Simulation summary

crystal	space group	theory	remark	bulk modulus B [GPa]
CrMo₃C₂N₂	P3m1, #156	GGA-PBEsol	-	373
Zr₄RuRh₃	Amm2, #38	GGA-PBEsol	-	182
Sr₂La₂O₅	Cmce, #64	MACE-MPA-0 (machine-learned potential)	-	100
Sn₆SiGe₇	R3m, #160	GFN1-xTB (tight binding)	-	57
Pt6Ni5Al	C2/m	EAM (force field)	-	205
BiSO	I4/mmm, #139	MACE-MPA-0 (machine-learned potential)	-	90
Zr₃NbTa₂Au₄	Amm2, #38	GGA-PBEsol	-	166
ordered W₁.₅Mo₁.₅Al	Pmm2, #25	HSE	-	262
Ni₅SnAs₂	Immm, #71	PET-OMat-S (machine-learned potential)	-	146
InAlPSb	P222₁, #17	LC-ωPBE	-	77
Cs4HBr3	Cmmm	SevenNet-0 (machine-learned potential)	doubtful: it relaxed to a cell whose proportions differ from the given one's by over 8%	12
NbWS₃Se	P2₁/m, #11	rVV10	-	53
Ta₄Pt	I4/m, #87	PET-OMAD-S (machine-learned potential)	-	208
Zr₃S₅Te	P31m, #157	PET-MAD-S 1.6+D3(BJ) (machine-learned potential)	-	29
MnRu₄Ir	Pm, #6	PET-OMat-S (machine-learned potential)	-	217
V₃SiC	Cmcm, #63	PET-MAD-S 1.6 (machine-learned potential)	-	209
Cd₆Zn₄Se₂Te₅S₃	Pm, #6	MACE-MPA-0 (machine-learned potential)	-	41
MgLu2Ni9	R3m	SevenNet-0 (machine-learned potential)	-	143
BaScTe₃	C2/m, #12	PET-OMAD-S+D3(BJ) (machine-learned potential)	-	34
LaRuFeSi₂	I4̄m2, #119	GGA-PBEsol	-	131
MnFe4Co2	R3m	SevenNet-0 (machine-learned potential)	-	113
PtPdTe₂Se₂	Pc, #7	GGA-PBEsol	-	104
TiCuGa	P6̄2m, #189	PET-OMat-S (machine-learned potential)	-	123
Al₂PBi	I4̄2d, #122	r²SCAN	-	65